Calculated properties

hybrid DFT (HSE06) run on TaHf in Pm-3m, cubic, (001) in-plane biaxial strain of -2.25% finished: theoretical band gap = 0.00 eV
DFT (LDA) run on VZrPt2S8 in P3m1, at 0.5 GPa finished: net magnetic moment = 0.09 μB/atom